DFT (r2SCAN) gives Ir2CoV (P4/mmm) a Co–Ir nearest-neighbor distance of 2.62 angstrom and a V–Ir nearest-neighbor distance of 2.62 angstrom.